Crystal, Symmetry, Case, Method, DOS within ~0.4 eV of EF [states/eV per atom]
orthorhombic Ga2Cu2Y, "Fmmm, #69", -, MS0, 0.433
hexagonal Al2RuHf6, "P-62m, #189", "neutral aluminum vacancy defect, 27-atom cell", DFT-PBEsol, 1.003